With transition-state theory on rev-vdW-DF2//r2SCAN+rVV10, we obtain for the etch step (*Si)3SiH + NF2(g) → (*Si)3Si• + NHF2(g) (NF2• taking H) on H-terminated Si(111) (one H per surface Si atom) (1.15 nm² slab model) (remark: r2SCAN+rVV10 missed its lab check on barriers; semilocal DFT tends to lower or remove radicals' barriers) a log₁₀[r(1 Torr, 25 °C)/s⁻¹] for reaction from the gas phase (r per free site) of -0.5, a log₁₀[r(1 Torr, 250 °C)/s⁻¹] for reaction from the gas phase (r per free site) of 0.8, a log₁₀[r(1 Torr, 600 °C)/s⁻¹] for reaction from the gas phase (r per free site) of 1.7 and a log10 k (k in s⁻¹, reaction from the adsorbed state, 25 °C) of 8.1.
With transition-state theory on HSE06-D3(BJ)//r2SCAN+rVV10 with a CCSD(T) cluster correction, we obtain for the etch step (*Ge)2(*GeH)Ge• + CH3F(g) → (*Ge)2(*GeH)GeF + CH3(g) (the dangling bond taking F from CH3F) on (2×1) Ge(100) with one hydrogen atom chemisorbed on each atom of the surface dimers (1.28 nm² slab model) (remark: this method missed its lab check on barriers; semilocal DFT tends to lower or remove radicals' barriers) a log₁₀[r(1 Torr, 25 °C)/s⁻¹] for reaction from the gas phase (r per free site) of -16.9, a log₁₀[r(1 Torr, 250 °C)/s⁻¹] for reaction from the gas phase (r per free site) of -7.8, a log₁₀[r(1 Torr, 600 °C)/s⁻¹] for reaction from the gas phase (r per free site) of -2.7, a log10 k (k in s⁻¹, reaction from the adsorbed state, 25 °C) of -10.6 and a log10 k (k in s⁻¹, reaction from the adsorbed state, 250 °C) of -0.5.
With transition-state theory on r2SCAN+rVV10, we obtain for the reaction O-SiI3* + H2O → O-SiI2(OH)* + HI (co-reactant's ligand exchange; following O-H* + SiI4 → O-SiI3* + HI; the grafted Si is bonded to one O of the surface) on α-cristobalite SiO2(101) with 4.9 single silanols per nm² (1.63 nm² cell) (remark: this method missed its lab check on barriers) a log10 of the pseudo-first-order rate constant (s⁻¹) for reaction of a free site with the gas at 1 Torr and 100 °C of 0.3, a log10 of the pseudo-first-order rate constant (s⁻¹) for reaction of a free site with the gas at 1 Torr and 200 °C of 0.4, a log10 of the pseudo-first-order rate constant (s⁻¹) for reaction of a free site with the gas at 1 Torr and 300 °C of 0.4, a log10 of the pseudo-first-order rate constant (s⁻¹) for reaction of a free site with the gas at 1 Torr and 400 °C of 0.5, a base-10 logarithm of the forward reaction rate constant (s⁻¹) from the adsorbed complex at 100 °C of 1.7 and a base-10 logarithm of the forward reaction rate constant (s⁻¹) from the adsorbed complex at 200 °C of 3.7.
Calculations on the etch step (*N)SiF3 + HF(g) → *NH + SiF4(g) (HF breaking the last Si-N back bond, with a neighbouring group of the surface as the proton's relay; once the site has reacted with 2 HF; the site also has a dative bond to *NH2) on β-Si3N4(10-10) with NH2 and NH coverages of 4.5 and 4.5 nm⁻² (1.32 nm² slab model) with transition-state theory on HSE06-D3(BJ)//r2SCAN+rVV10 (remark: r2SCAN+rVV10 missed its lab check on barriers) yield a log₁₀[r(1 Torr, 250 °C)/s⁻¹] for reaction from the gas phase (r per free site) of -1.9, a log₁₀[r(1 Torr, 600 °C)/s⁻¹] for reaction from the gas phase (r per free site) of 1.1, a log10 k (k in s⁻¹, reaction from the adsorbed state, 25 °C) of -9.9, a log10 k (k in s⁻¹, reaction from the adsorbed state, 250 °C) of 1.1 and a log10 k (k in s⁻¹, reaction from the adsorbed state, 600 °C) of 7.0.